Simulation summary

CaV2O6 in C2/m, Nb substituting for V, 1 in 6 | PBEsol | lattice constant a: 10.70 Å | lattice constant b: 3.643 Å | lattice constant c: 7.232 Å | mean distance from the doped site to its 5 nearest neighbours: 1.929 Å | change in volume per atom: 2.458 %
tetragonal Sr$_{2}$Ir$_{3}$PtGa$_{4}$ in P$\bar{4}$m2 | r2SCAN | lattice constant a: 4.300 Å | lattice constant c: 10.32 Å
tetragonal FePt$_{2}$Ni in P4/mmm, substitutional Cd impurity at the Ni site ($\mathrm{Cd_{Ni}}$), 12.5% Cd doping | r2SCAN | lattice constant a: 3.884 Å | lattice constant c: 3.658 Å | mean distance from the doped site to its 12 nearest neighbours: 2.768 Å | change in volume per atom: 1.980 %
tetragonal CoPdZn$_{6}$ in P4/mmm, substitutional Fe impurity at the Pd site ($\mathrm{Fe_{Pd}}$), 1 out of 4 | r2SCAN | lattice constant a: 3.829 Å | lattice constant c: 7.233 Å | mean distance from the doped site to its 12 nearest neighbours: 2.666 Å | change in volume per atom: 0.855 %
tetragonal In$_{2}$AsSb in P4/nmm | r2SCAN | lattice constant a: 5.788 Å | lattice constant c: 6.391 Å
SrPdAu4 in P-6m2 | r2SCAN | lattice constant a: 5.610 Å | lattice constant c: 4.555 Å
Hf2Mo3Ge4 in P21/c, Ga substituting for Ge (next to 1 Ge, 3 Hf and 5 Mo), 1 in 16 | r2SCAN | lattice constant a: 6.824 Å | lattice constant b: 6.847 Å | lattice constant c: 6.705 Å | mean distance from the doped site to its 9 nearest neighbours: 2.689 Å | change in volume per atom: -0.077 %
Na2ZnSn2S6 in Fdd2, Li substituting for Na, 1 in 8 | HSE06 | lattice constant a: 13.00 Å | lattice constant b: 23.93 Å | lattice constant c: 7.316 Å | mean distance from the doped site to its 4 nearest neighbours: 2.670 Å | change in volume per atom: -1.136 %